First-principles data

Hf2Ge (I4/mcm, tetragonal), under biaxial strain of -0.75% in the (001) plane; PW91; DOS near EF (about ±0.2 eV): 0.388 states/eV per atom
C15 SrPd2; DFT-PBE; DOS near EF (about ±0.2 eV): 0.461 states/eV per atom